PBEsol run on Cs3Au2I (space group Immm), -1% uniaxial strain along [001] finished: V/N = 49 Å³/atom
HSE06 run on Rb2In2PbSn (space group P4mm) finished: bulk modulus B0 = 17 GPa
HSE06 run on Sn3S5Te (space group P3m1) finished: D(E) averaged from about 0.2 eV below to about 0.2 eV above EF = 0.123 states/eV per atom
PBEsol run on rhombohedral ErCsS2 (space group #166), biaxial ε∥ = +1.2%, (0001) plane finished: V/N = 28 Å³/atom